Computed values

We ran PET-OMat-S (machine-learned potential) on VCu2 [Cmcm] and found that its E_f is 0.16 eV per atom.